Calculated properties

Calculations on Mg3CdHg5Zn3S12 [P31m] with LDA yield a calculated band gap of 0.82 eV.